First-principles data

We ran scalar-relativistic ωB97M-V on an isolated pair of neutral Zn and Ag atoms (lowest electronic state found, relative to the separate atoms) (remark: not checked against measurements) and found that its interatomic potential energy U(r) at r = 0.3 Å is 8817.8 eV, its interatomic potential energy U(r) at r = 0.35 Å is 5910.6 eV, its interatomic potential energy U(r) at r = 0.4 Å is 4112.8 eV, its interatomic potential energy U(r) at r = 0.45 Å is 2969.8 eV, its interatomic potential energy U(r) at r = 0.5 Å is 2134.3 eV and its interatomic potential energy U(r) at r = 0.6 Å is 1121.3 eV.
We ran ωB97M-V//ωB97X-D3(BJ) on the gas-phase dissociative ionization e⁻ + AlMe3(NCMe) → AlMe3⁺ + MeCN + 2 e⁻ (NCMe: acetonitrile) (remark: not checked against measurements) and found that its thermochemical reaction threshold ΔE(0 K) is 9.60 eV.
When As_Si in beta-trisilicon tetranitride (global-minimum configuration found for each charge state) is calculated with r²SCAN (remark: not checked against measurements), the trace of the relaxation volume tensor for q = -1, E_F at the VBM is 5.3 Å3, the charge-state -1 relaxation volume, Fermi level pinned to the conduction band edge is 3.0 Å3, the rate of change of the formation energy with equibiaxial tensile strain in (001), charge -1, Fermi level at the top of the valence band is -237 meV/%, the dE_f/dε for uniaxial stress ∥ [100] (ε > 0 in tension, q = -1, E_F = E_VBM, min. over orientations) is -152 meV/% and the max. dE_f/dε over orientations (uniaxial stress ∥ [100], tensile ε > 0, q = -1, E_F = E_VBM) is 18 meV/%.
We ran LAK on r2SCAN geometries on an O atom (neighbours In at 2.22 Å (which has 4 O), In at 2.23 Å (5 O), In at 2.28 Å (5 O), In at 2.48 Å (6 O); 2.76 Å from the defect) at an O vacancy holding one H (charge 0; as H on metal; the missing O was bonded to 4 In; nearest metals In at 1.9 Å, In at 2.3 Å, Zn at 2.6 Å, In at 2.8 Å and In at 2.9 Å) in amorphous phase of In-Ga-Zn-O with 10:1:1 cation stoichiometry (remark: not checked against measurements; a learned potential made the glass; it may ionize in a larger cell; this form is never the stable one in HSE06) and found that its isotropic component of the ¹⁷O hyperfine tensor is -54.9 MHz, its ¹⁷O hyperfine coupling A_xx (smallest-magnitude principal value) is -40.5 MHz, its intermediate-magnitude principal value of the ¹⁷O hyperfine tensor is -40.5 MHz and its ¹⁷O HFC tensor principal value of greatest magnitude is -83.7 MHz.
We ran r2SCAN+rVV10 on the reaction Mo(NtBu)2(NMe2)2 → Mo(NtBu)2(NMe2)* + NMe2* (Mo(NtBu)2(NMe2)2 = bis(tert-butylimido)bis(dimethylamido)molybdenum) at a full inhibitor layer of ethanol (bound by EtOH → C2H5O* + ½ H2; 6.7 per nm²), less one molecule per cell, on bare TiN(100) (1.78 nm² cell) and found that its Bader charge of the reacting Ti atom at the transition state is 1.97 e, its Bader charge of the reacting Mo atom at the transition state is 2.09 e and its Bader charge of the reacting N atom at the transition state is -1.14 e.
When Na interstitial in carbon-doped oxide (SiCOH) with CH3:Si = 2:3 (total charge 0, sample mean over the set of cells) is calculated with HSE06 on r2SCAN geometries (remark: not checked against measurements; the glass is a bond-switching model; charge or spin leaves the guest in some cells; an electronic state is unsure), the migration barrier over 10 Å from the lowest-energy site is 0.43 eV.
When wurtzite Al0.67Sc0.33N with Ge on 12.5% of the cation sites and compensating vacancies on 4.17% of the cation sites (stress-free, one quasi-random Al24Sc16Ge6N48 cell) is calculated with r2SCAN+rVV10, the V/N_cation is 23.25 Å3, the c-to-a ratio is 1.534 and the mean wurtzite internal parameter u is 0.3982.
We ran optB88-vdW//rev-vdW-DF2 on the reaction SiH2Br2* → SiHBr2* + H* on Si-terminated tetragonal MoSi2(112) (remark: not checked against measurements) and found that its reaction energy for separately adsorbed reactants and products is -1.20 eV.